formula, space group, case, method, remark, result, experiment
NbSiAs, P4/nmm, on the lattice of NbSiSb, HSE06, -, calculated band gap 0.00 eV, "unstrained NbSiAs (PbFCl type, P4/nmm): band gap = 0 eV (a metal, no gap)"
ordered Au2AgZn0.5Cd0.5, "I4/mmm, #139", uniaxially strained by +3% along [110], PET-MAD-S 1.6 (machine-learned potential), -, "energy relative to the unstrained cell 1.416 meV/atom; uniaxial stress, positive in tension 0.720 GPa", -
ScAl2CNO, "R-3m, #166", uniaxially strained by +3% along [11-20], HSE06, -, "calculated smallest direct gap 1.967 eV; energy relative to the unstrained cell 10.16 meV/atom; uniaxial stress, positive in tension 9.653 GPa", -
In6PBi4Sb, P3m1, -, r2SCAN, -, density 6.498 g/cm³; mean distance to the nearest neighbour 2.815 Å; lattice constant a 4.640 Å; lattice constant c 22.99 Å; mean distance from the Bi site to its 4 nearest neighbours 2.894 Å, -
AgCo7, "P4/mmm, #123", -, LDA, -, net moment 1.39 μB per atom, -
Nb2Ta2CN2, "Imm2, #44", -, SevenNet-0 (machine-learned potential), -, lowest optical phonon at the zone centre (negative if imaginary) 61.65 cm⁻¹, -
CrNiO3, "R-3, #148", -, PBEsol+SOC, -, calculated band gap 0.00 eV, -
Ga4Al3N5AsP, "Cm, #8", -, PET-MAD-S 1.6 (machine-learned potential), -, longitudinal speed of sound in a polycrystal 7.212 km/s; transverse speed of sound in a polycrystal 4.131 km/s; elastic Debye temperature 575.4 K, -
ordered CdS0.25Se0.5Te0.25, "R3m, #160", -, Stillinger-Weber (force field), -, lowest optical phonon at the zone centre (negative if imaginary) 46.07 cm⁻¹, -
RhPt5, P4/mmm, -, HSE06, -, calculated band gap 0.00 eV, -
GeTiN2O, "I4mm, #107", with the lattice vectors of HfTiN2O, TASK, -, calculated band gap 0.46 eV, -
Li4RaSb2, "R-3m, #166", -, r2SCAN, without LO-TO splitting, top optical phonon 357 cm⁻¹, -